Computed values

GaAl2N3 (Amm2) by DFT-PBEsol -> electron band mass 0.26 m₀
CaHgGe (P4/nmm) by vdW-DF-C09 -> DOS within ~0.2 eV of EF 0.260 states/eV per atom
Sc4AlSiNO8 (P21/c) by DFT-HSE06 -> calculated lowest direct bandgap 5.337 eV, shear modulus (VRH average) 74.83 GPa, E_VRH 194.9 GPa, Poisson's ratio (Voigt–Reuss–Hill average) 0.302, longitudinal acoustic velocity (polycrystalline average) 8.522 km s⁻¹, speed of sound (shear waves, polycrystal) 4.535 km s⁻¹
ordered Pb2MgSe2.5Te0.5 (P-3m1) by DFT-PBEsol -> cell volume per atom 26.6 Å³ per atom
ordered CoS0.25Se0.5Te0.25 (C222) by PET-OMat-S (machine-learned potential) (remark: without LO-TO splitting) -> highest Γ-point phonon frequency 484 1/cm
Pt2Si (I4/mmm) by DFT-r2SCAN -> Debye characteristic temperature from elastic data 291.3 K
Pt7Ge2Si2 (P3m1) by DFT-r2SCAN -> D_calc 14.34 g cm⁻³, average nearest-neighbor distance 2.466 angstrom, a 3.747 angstrom, c-axis lattice parameter 14.93 angstrom, mean radius of the first coordination shell around the platinum site 2.940 angstrom
YbPt5 (Cm), (001) in-plane biaxial strain of -1% by SevenNet-l3i5 (machine-learned potential) -> cell volume per atom 17.4 Å³ per atom
Ti3VN4 (Cmmm), -2.25% biaxial strain in the (001) plane, other dimensions held by DFT (LDA) -> calculated band-gap energy 0.00 eV
TaNbSe (P4mm), P4mm ordered phase, 54% dissimilar pairs by r²SCAN+D3(BJ)+SOC -> DOS within ~0.4 eV of EF 0.532 states/eV per atom
KSrBi (P4/nmm) by DFT-r2SCAN -> electron band mass 0.19 m₀
CdAg3 (P63/mmc), (0001) in-plane biaxial strain of -0.75% by DFT-PBEsol -> DOS within ~0.2 eV of EF 0.240 states/eV per atom, strain energy 0.849 meV atom⁻¹, mean in-plane stress σ∥ (positive = tensile) -1.147 GPa
PtIr3Al4 (Im-3m) by DFT-r2SCAN -> heat of formation -0.98 eV atom⁻¹
C6H7NO3 (P21/m) by rVV10 (remark: without LO-TO splitting) -> highest Γ-point phonon frequency 3168 1/cm
Cd4GeSiO8 (P2/m), +2.4% biaxial strain in the (010) plane by MGGAC -> electron band mass 0.21 m₀
NbMoCdC (P-3m1) by rev-vdW-DF2 -> DOS within ~0.2 eV of EF 0.592 states/eV per atom
HgSnSeTe (R3m) by r²SCAN+rVV10 -> DOS within ~0.2 eV of EF 0.397 states/eV per atom, average Fermi velocity 7.662 10⁵ m/s
KHSe (P21/m) by rev-vdW-DF2 (remark: doubtful: it relaxed to a cell whose proportions differ from the given one's by over 8%) -> cell volume per atom 25.0 Å³ per atom
KRuO3 (P21/c), (001) in-plane biaxial strain of -0.5% by DFT-r2SCAN -> cell volume per atom 19.1 Å³ per atom
Ca3Li4In2 (C2/m) by DFT-r2SCAN -> cell volume per atom 24.6 Å³ per atom
Mn4ZrFe5 (P4/mmm), at p = 6 GPa by DFT-r2SCAN -> bulk elastic modulus 31 GPa
LaTiAl2O6 (P-3m1), in the LaLuAl2O6 lattice by DFT-PBEsol -> DOS within ~0.2 eV of EF 0.408 states/eV per atom, spin polarization near EF 99.95 %, largest single-site spin moment (m_max) 0.899 μB
Mn5CoNi (R3m), (0001) in-plane biaxial strain of +1% by MEAM (force field) -> strain energy 1.989 meV atom⁻¹, mean in-plane stress σ∥ (positive = tensile) 2.533 GPa
ordered Mg0.4Cd0.4Zn0.2Se (Imm2) by DFT-r2SCAN -> cell volume per atom 26.5 Å³ per atom
LaCoNb2O7Br (P4/mmm), (001) in-plane biaxial strain of +0.75% by HSEsol -> largest single-site spin moment (m_max) 2.692 μB
ordered Zr0.5Ti0.5Ta6W (Fm-3), +1% [110] uniaxial strain by DFT-r2SCAN -> cell volume per atom 18.3 Å³ per atom
NbMoF6 (Fm-3m) by PET-OMat-S (machine-learned potential) -> bulk elastic modulus 83 GPa
Mn8V3CrIr4 (Pm-3m) by DFT-r2SCAN (remark: doubtful) -> cell volume per atom 13.9 Å³ per atom
Zr6Al2BC (R-3m) by DFT-PBEsol -> heat of formation -0.48 eV atom⁻¹
ordered Mg0.5Zn0.5Se (P3m1) by GW (G0W0@PBE) -> calculated band-gap energy 2.88 eV
Ba3In2O5Se (P4/mmm) by DFT (LDA) (remark: doubtful: it includes the strain energy of another functional's geometry) -> heat of formation -2.32 eV atom⁻¹
K2LiMnH6 (P-3m1) by MS-B86bl -> total magnetic moment per atom 0.20 μB/atom